First-principles data

Formula & Case & Theory & Remark & Standard deviation of per-atom Ga 2p shifts in the initial-state approximation [eV] \\
\hline
Al2O3 on GaAs(001) (Ga-term.) & mean line of the regular Ga atoms inside the GaAs in a stack & PBEsol on HSE06 geometries & one small model of the interface & 0.05 \\
pseudomorphic GaP layer on the Si(001) substrate & mean line of the regular Ga atoms inside the GaP in a stack & PBEsol on HSE06 geometries & one small model of the interface & 0.02 \\